Simulation summary

Compound	Symmetry	Method	Theoretical optical absorption onset relative to Eg [eV]	Direct absorption onset at α = 10 μm⁻¹ [eV]	Direct contribution to the absorption coefficient at 589 nm [per μm]	Limiting efficiency of a 0.5-micrometre-thick solar cell based on the direct absorption spectrum [%]
RaCa4Te5	C2/m	r2SCAN shifted to the HSE06 gap+SOC	0.79	3.23	0.00	5.2